Calculated properties

PBEsol on r2SCAN+rVV10 geometries predicts that the Mo/o-Hf0.5Zr0.5O2/Mo stack in short circuit ((001)-oriented Pca2_1 film, (110)-oriented metal) (8 cation monolayers, chemically ordered alloy, epitaxially strained bcc Mo, ideal abrupt monodomain, nonpolar reference cubic fluorite, Ta substituted for the electrode metal in the plane next to the film at the top interface, P pointing into the top interface) (remark: not checked against measurements) has a top-interface electron Schottky barrier shift with respect to the unmodified interface of -0.24 eV.
PBEsol ΔSCF on r2SCAN+rVV10 geometries gives a surface In atom (bonded to 3 P, and to Cl of the adsorbate; 0.3 Å below the adsorbate-free surface's top heavy atom) beside reacted SiHCl3 (split into Cl2HSi (on P) and Cl (on In)) on clean InP(110) slab (at a coverage of 0.68/nm²) (remark: its lab check passed, but had no case like this; its calibration, in a metal, may not carry over; other products may be lower) an In 3d5/2 core ionization energy (relative to the vacuum level of the surface with no adsorbate, calibrated using one experimental peak) of 449.21 eV.
LAK on r2SCAN geometries predicts that an O atom (bonded to 2 In and 2 Zn; 3.61 Å from the defect) at interstitial H (charge -1; as a hydroxyl; nearest metals Zn at 2.3 Å, Zn at 2.4 Å, In at 2.5 Å, Zn at 2.7 Å and Ga at 2.8 Å) in amorphous indium gallium zinc oxide with an atomic ratio of In:Ga:Zn = 5:1:3 (remark: such values missed their lab check; a learned potential made the glass; the structure isn't a minimum in HSE06; it may ionize in a larger cell; metals trap two of the electrons, and in HSE06 such forms are almost never as stable as charge +1; includes a lasting rearrangement of the glass; the sign means little, as η is near 1) has a NQCC C_Q for ¹⁷O of -2.68 MHz.
rev-vdW-DF2 predicts that SiH2Cl adsorbed on Si-terminated CoSi2(111) precovered with 3.6 CO per nm² (1.12 nm² cell) has a net Bader charge of the adsorbate of 0.00 e, a work function change upon adsorption, ΔΦ of 0.10 eV and a top harmonic vibrational frequency of the adsorbed species of 2114 cm^-1.
HSE06 gives an As dangling bond (backed by one Al, one Ga and one In) with added SH near the interface of Al2O3 on As-terminated In0.5Ga0.5As(001) (in In0.5Ga0.5As, 0.8 Å from the lower As-terminated In0.5Ga0.5As(001)/Al2O3 interface (no. 2)) (remark: one site in one model; the passivant also bonds to other atoms) a net spin polarization N↑ − N↓ in charge state 0 of 0.00 μB.
PBEsol ΔSCF on r2SCAN+rVV10 geometries predicts that a C atom (in C8H26HfN4; bonded to 3 H and N; one of 8 alike) of reacted Hf(NMe2)4 (turned into C8H26HfN4 (with H2 from the slab, on O)) on ZrO2(001) (monoclinic, hydroxylated, bridging OH at 7.5 nm⁻²) (at a coverage of 0.93/nm²) (remark: not checked against measurements; other products may be lower) has a core-level shift of C 1s, referenced to C bonded to 3 H and N in isolated Hf(NMe2)4, mean of 8 such atoms of -0.11 eV.
CCSD(T)//PBE0-D3(BJ) predicts that the gas-phase reaction RuBr3 + H2 → RuHBr2 + HBr (remark: not checked against measurements; the program warned about an electronic state) has a ΔH(298 K) of reaction of 30.4 kJ mol⁻¹.
rev-vdW-DF2 gives cyclic CH2CH2CH2CHCH adsorbed on Al-terminated Ni2Al3(10-11) (remark: this method missed its lab check) an adsorption energy E_ads (negative = bound) of -1.64 eV and a formation energy w.r.t. CH4(g) + H2(g) of 3.17 eV.
ωB97M-V//r2SCAN+rVV10 predicts that the reaction O-H* + AlMe3 → O-AlMe2* + CH4 (first ligand exchange) on mixed OH- and H-terminated Ge(100)-(2×1), one of each on every dimer, OH all on one side of the dimer row (1.28 nm² simulation cell) (remark: not checked against measurements) has a precursor-state adsorption energy before reaction (negative = bound) of -1.53 eV, a reaction energy from separated reactants to separated products of -2.44 eV, an overall reaction energy at the best site found, separated reactants to separated products of -2.54 eV, an energy of reaction from isolated reactants to adsorbed products, before any product desorbs of -2.67 eV and an E_des (product) of 0.23 eV.
ωB97M-V/SMD//B3LYP-D4 predicts that the first transition state in the aqueous cleavage of the Sc-N bond of ScCl2(H2O)-NHSc(OH)2(H2O) (a cluster model of ScN) by HCl (3 further explicit waters, etchant at 1 mol/L, its parts already together, a path on which the metal first binds the new group; at this point: Sc-Cl forms) has a Wiberg index of the scissile Sc–N bond to the leaving group of 0.47, an intrinsic atomic orbital (IAO) charge on the Sc center of 1.16 e, a charge of the departing N atom in the intrinsic atomic orbital basis of -1.00 e and a Wiberg bond index (WBI) for the incipient Sc–Cl bond of 0.09.
r2SCAN gives In at the Rh(111)/β-Si3N4(0001) coincidence interface (1 solute per 1.56 nm², 25:3 surface unit cell match, twist angle 30°, Si3N4 strain 2% and 2%) (remark: not checked against measurements; an idealized interface, with no sites tried inside the Si3N4; the host has moments that may be an artifact; may not be fully relaxed; the fracture surfaces are metastable; includes a transfer of charge that parted faces wouldn't have) an E_seg^FS, solute from a bulk substitutional site in Rh to the Si3N4 fracture surface (negative = binding) of 0.07 eV.
RPBE//rev-vdW-DF2 predicts that the decomposition of surface-bound H2O to surface-bound OH and H on Mo(110) with 4.5 coadsorbed N(CH3)2 per nm² (periodic surface cell of 1.12 square nanometres) (remark: the layer rearranges into a higher form than its reference, and a lower one may exist; it binds differently on the clean surface) has a transition-state destabilization relative to the clean surface, both energies referenced to the gas (positive = less stable) of 0.55 eV.
rev-vdW-DF2 predicts that the reaction ZrF4(g) + 4 SiHCl3(g) + 4 H2(g) → ZrSi2(s) + 2 SiF2(g) + 12 HCl(g) (remark: this method missed its lab check, putting depositions too far uphill) has a reaction energy (electronic) of 11.43 eV, a free energy of reaction, ΔGr, at 200 °C and a partial pressure of 1 bar for each gas of 7.86 eV, a free energy of reaction, ΔGr, at 300 °C and a partial pressure of 1 bar for each gas of 7.15 eV and a free energy of reaction, ΔGr, at 400 °C and a partial pressure of 1 bar for each gas of 6.43 eV.
rev-vdW-DF2 gives the band of the O-H stretch of weakly hydrogen-bonded OH bonded to Si (one mode per cell) at the reacting site before the step O-MoCl4* + H2S → O-MoCl3(SH)* + HCl (earlier: MoCl5 binds at O-H and loses Cl as HCl) on α-cristobalite SiO2(101) with a single-silanol density of 4.9 nm⁻² (slab model with a cell area of 1.6 nm²) (remark: such values missed their lab check in r2SCAN+rVV10) a harmonic wavenumber of 3538 cm^-1.
rev-vdW-DF2 gives the reaction NiCp2* → Ni(Cp)* + (Cp)* on Ni(111) (remark: this method missed its lab check; the path may rise further; only an estimate, as no saddle converged) an activation energy from the adsorbed reactant of 0.50 eV and a transition-state energy relative to the gas-phase reactant of -1.24 eV.
r2SCAN predicts that Al3Sc (Pm-3m) (L12 structure, in biaxial tension in (111), equal strains in the plane, free along its normal) (remark: past the first instability in r2SCAN) has a mean in-plane true stress σ∥ (biaxial ε = 24%) of 14.1 GPa and a mean in-plane true stress σ∥ (biaxial ε = 26%) of 13.6 GPa.